{"formula": "the aqueous cleavage of the Si-O bond of SiF3-OPO(OH)2 (a cluster model of phosphosilicate glass) by HF with H3O⁺", "case": "3 further explicit waters, etchant at 1 mol/L, its parts already together, associative path", "xc": "ωB97M-V/SMD//B3LYP-D4", "remark": "this method missed its lab check", "Gibbs energy of the reactant complex relative to the separated reactants (25 °C) [kJ/mol]": 5.2, "Gibbs energy of the first transition state relative to the separated reactants (Si-F forms and H transfer, 25 °C) [kJ/mol]": 19.3, "Gibbs energy of the first intermediate relative to the separated reactants (adduct, 25 °C) [kJ/mol]": -27.1, "Gibbs energy of the second transition state relative to the separated reactants (Si-O forms, 25 °C) [kJ/mol]": -21.4, "Gibbs energy of the second intermediate relative to the separated reactants (adduct, 25 °C) [kJ/mol]": -39.4, "Gibbs energy of the third transition state relative to the separated reactants (Si-O breaks, 25 °C) [kJ/mol]": -11.0}
{"formula": "OH⁻ attack on a WO₂(OH)-OWO₂OH cluster representing WO₃ with W–O bond rupture in aqueous medium", "case": "hydrolysis reaction, 4 additional explicit waters, etchant concentration 1 mol/L", "xc": "ωB97M-V/SMD//B3LYP-D4", "remark": "this method missed its lab check; includes the metal's uptake of water; the metal may hold too few waters; forms with a further bridge, which can be much lower, were left out", "Gibbs energy of the reactant complex relative to the separated reactants (25 °C) [kJ/mol]": -127.4, "Gibbs energy of the transition state relative to the separated reactants (W-O breaks, 25 °C) [kJ/mol]": -72.4, "Gibbs energy of the product complex relative to the separated reactants (25 °C) [kJ/mol]": -80.6}
{"formula": "Si(GeH₃)₃-H + HF₂⁻ (aqueous Si-H cleavage, SiGe cluster model)", "case": "1 M etchant, 3 more waters treated explicitly, associative channel", "xc": "PBE0-D3(BJ)/SMD//B3LYP-D4", "remark": "this method missed its lab check", "Gibbs energy of the reactant complex relative to the separated reactants (25 °C) [kJ/mol]": 28.6, "Gibbs energy of the first transition state relative to the separated reactants (Si-F forms and 2 H transfers, 25 °C) [kJ/mol]": 73.9, "Gibbs energy of the intermediate relative to the separated reactants (adduct, 25 °C) [kJ/mol]": 65.2, "Gibbs energy of the second transition state relative to the separated reactants (Si-H breaks and H transfer, 25 °C) [kJ/mol]": 93.7, "Gibbs energy of the product complex relative to the separated reactants (25 °C) [kJ/mol]": -11.0}
{"formula": "aqueous-phase acidic hydrolysis of the silicon–nitrogen bond by H₃O⁺ in silicon nitride modeled as the Si(NHSiH₃)₂(NH₂)-NH₂ cluster", "case": "1 M etchant, 3 more waters treated explicitly, associative channel", "xc": "PBE0-D3(BJ)/SMD//B3LYP-D4", "remark": "this method missed its lab check", "Gibbs energy of the reactant complex relative to the separated reactants (25 °C) [kJ/mol]": -23.8, "Gibbs energy of the first intermediate relative to the separated reactants (adduct, 25 °C) [kJ/mol]": -14.5, "Gibbs energy of the second intermediate relative to the separated reactants (adduct, 25 °C) [kJ/mol]": -9.7, "Gibbs energy of the third transition state relative to the separated reactants (2 H transfers, 25 °C) [kJ/mol]": -9.8, "Gibbs energy of the third intermediate relative to the separated reactants (adduct, 25 °C) [kJ/mol]": -56.5, "Gibbs energy of the fourth transition state relative to the separated reactants (Si-N breaks, 25 °C) [kJ/mol]": -40.8}
{"formula": "the aqueous cleavage of the Si-Si bond of Si(SiH3)(OH)2-SiH3 (a cluster model of silicon) by water (helped by H3PO4)", "case": "3 further explicit waters, etchant at 1 mol/L, direct path with no adduct", "xc": "PBE0-D3(BJ)/SMD//B3LYP-D4", "remark": "this method missed its lab check", "Gibbs energy of the reactant complex relative to the separated reactants (25 °C) [kJ/mol]": 9.4, "Gibbs energy of the first transition state relative to the separated reactants (Si-O forms, Si-Si breaks and H transfer, 25 °C) [kJ/mol]": 90.0, "Gibbs energy of the intermediate relative to the separated reactants (with the bond broken and a new group on the center, 25 °C) [kJ/mol]": 80.4, "Gibbs energy of the second transition state relative to the separated reactants (3 H transfers, 25 °C) [kJ/mol]": 80.9, "Gibbs energy of the product complex relative to the separated reactants (25 °C) [kJ/mol]": -83.3}
{"formula": "breaking of the Si-N bond by OH⁻(aq) in SiN_x modeled as the cluster Si(NHSiH₃)₂(NH₂)-NH₂", "case": "1 M etchant, 3 more waters treated explicitly, associative channel", "xc": "DLPNO-CCSD(T)/CBS//B3LYP-D4 plus ωB97M-V/SMD solvation", "remark": "this method missed its lab check", "Gibbs energy of the reactant complex relative to the separated reactants (25 °C) [kJ/mol]": 34.0, "Gibbs energy of the first transition state relative to the separated reactants (Si-O forms, 25 °C) [kJ/mol]": 65.9, "Gibbs energy of the first intermediate relative to the separated reactants (adduct, 25 °C) [kJ/mol]": 41.3, "Gibbs energy of the second intermediate relative to the separated reactants (adduct, 25 °C) [kJ/mol]": 17.8, "Gibbs energy of the product complex relative to the separated reactants (25 °C) [kJ/mol]": -39.2}
{"formula": "the aqueous cleavage of the Si-N bond of SiF3-N(SiH3)2 (a cluster model of silicon nitride) by HF2⁻", "case": "3 further explicit waters, etchant at 1 mol/L, associative path", "xc": "PBE0-D3(BJ)/SMD//B3LYP-D4", "remark": "this method missed its lab check", "Gibbs energy of the reactant complex relative to the separated reactants (25 °C) [kJ/mol]": 35.6, "Gibbs energy of the first intermediate relative to the separated reactants (adduct, 25 °C) [kJ/mol]": -15.6, "Gibbs energy of the second transition state relative to the separated reactants (Si-F forms and H transfer, 25 °C) [kJ/mol]": 17.0, "Gibbs energy of the second intermediate relative to the separated reactants (adduct, 25 °C) [kJ/mol]": 1.5, "Gibbs energy of the third transition state relative to the separated reactants (2 H transfers, 25 °C) [kJ/mol]": 5.1, "Gibbs energy of the third intermediate relative to the separated reactants (adduct, 25 °C) [kJ/mol]": -51.7}
{"formula": "breaking of the Si–H bond in Si(OH)₃-H by aqueous OH⁻", "case": "1 M etchant, 3 more waters treated explicitly, associative channel", "xc": "ωB97M-V/SMD//B3LYP-D4", "remark": "this method missed its lab check", "Gibbs energy of the reactant complex relative to the separated reactants (25 °C) [kJ/mol]": -8.5, "Gibbs energy of the first transition state relative to the separated reactants (Si-O forms, 25 °C) [kJ/mol]": 37.6, "Gibbs energy of the first intermediate relative to the separated reactants (adduct, 25 °C) [kJ/mol]": 10.7, "Gibbs energy of the second transition state relative to the separated reactants (Si-H breaks, 25 °C) [kJ/mol]": 41.3, "Gibbs energy of the second intermediate relative to the separated reactants (with the bond broken and a new group on the center, 25 °C) [kJ/mol]": 4.7, "Gibbs energy of the third transition state relative to the separated reactants (H transfer, 25 °C) [kJ/mol]": 7.1}
{"formula": "aqueous-phase Si–H scission by H₂F₃⁻ in the Si(SiH₃)₃-H cluster model of Si", "case": "1 M etchant, 3 more waters treated explicitly, associative channel", "xc": "PBE0-D3(BJ)/SMD//B3LYP-D4", "remark": "this method missed its lab check", "Gibbs energy of the reactant complex relative to the separated reactants (25 °C) [kJ/mol]": 33.1, "Gibbs energy of the first transition state relative to the separated reactants (Si-F forms and 3 H transfers, 25 °C) [kJ/mol]": 81.5, "Gibbs energy of the intermediate relative to the separated reactants (adduct, 25 °C) [kJ/mol]": 71.9, "Gibbs energy of the second transition state relative to the separated reactants (Si-H breaks and H transfer, 25 °C) [kJ/mol]": 81.4, "Gibbs energy of the product complex relative to the separated reactants (25 °C) [kJ/mol]": -2.8}
{"formula": "the aqueous cleavage of the Ge-Sn bond of GeH3-SnH3 (a cluster model of GeSn) by HF", "case": "3 further explicit waters, etchant at 1 mol/L, direct path with no adduct", "xc": "r2SCAN-D4/SMD//B3LYP-D4", "remark": "this method missed its lab check", "Gibbs energy of the reactant complex relative to the separated reactants (25 °C) [kJ/mol]": 29.8, "Gibbs energy of the first transition state relative to the separated reactants (Ge-F forms, Ge-Sn breaks and 2 H transfers, 25 °C) [kJ/mol]": 132.8, "Gibbs energy of the intermediate relative to the separated reactants (with the bond broken and a new group on the center, 25 °C) [kJ/mol]": 116.4, "Gibbs energy of the second transition state relative to the separated reactants (2 H transfers, 25 °C) [kJ/mol]": 132.5, "Gibbs energy of the product complex relative to the separated reactants (25 °C) [kJ/mol]": 51.6}
{"formula": "aqueous Si–O bond cleavage in the low-k SiCOH model cluster Si(OSiH₃)₂(CH₃)–OSiH₃ by H2O with the assistance of ethylenediamine", "case": "1 M etchant, 3 more waters treated explicitly, associative channel", "xc": "ωB97M-V/SMD//B3LYP-D4", "remark": "this method missed its lab check", "Gibbs energy of the reactant complex relative to the separated reactants (25 °C) [kJ/mol]": 28.2, "Gibbs energy of the first transition state relative to the separated reactants (Si-O forms and H transfer, 25 °C) [kJ/mol]": 62.8, "Gibbs energy of the intermediate relative to the separated reactants (adduct, 25 °C) [kJ/mol]": 41.0, "Gibbs energy of the second transition state relative to the separated reactants (Si-O breaks, 25 °C) [kJ/mol]": 53.0, "Gibbs energy of the product complex relative to the separated reactants (25 °C) [kJ/mol]": 18.0}
{"formula": "aqueous Si-O bond rupture in the Si(NH₂)₂(OH)-OSiH₃ cluster model of Si oxynitride with OH⁻ as the etching species", "case": "1 M etchant, 3 more waters treated explicitly, associative channel", "xc": "r2SCAN-D4/SMD//B3LYP-D4", "remark": "this method missed its lab check", "Gibbs energy of the reactant complex relative to the separated reactants (25 °C) [kJ/mol]": -10.7, "Gibbs energy of the first transition state relative to the separated reactants (Si-O forms and H transfer, 25 °C) [kJ/mol]": 43.9, "Gibbs energy of the intermediate relative to the separated reactants (adduct, 25 °C) [kJ/mol]": 12.2, "Gibbs energy of the second transition state relative to the separated reactants (Si-O breaks, 25 °C) [kJ/mol]": 30.6, "Gibbs energy of the product complex relative to the separated reactants (25 °C) [kJ/mol]": -5.6}